* ordered K₀.₂₅Na₀.₇₅CN (#42): r2SCAN mean clamped-ion dielectric constant 2.154, n_∞ (orientational average) 1.468